Q: What does r2SCAN give for a CoCr2B2(101) slab [P4/mbm, No. 127] (9.1 Å film)?
A: The work function Φ is 4.12 eV.

Task: estimate the rVV10 result for NbZrSe2Te2 [C2/m, No. 12].
Answer: volume 26.8 Å3/atom

Task: estimate the PET-OMat-S (machine-learned potential) result for GaRh3 [Pmmn, No. 59] (remark: without LO-TO splitting).
Answer: top zone-centre optical mode 231 cm^-1

Q: What does HSE06+D3 give for a nanosheet of BiSc2SbTe6 [Pm, No. 6] (1 layer)?
A: The calculated electronic band gap is 1.57 eV.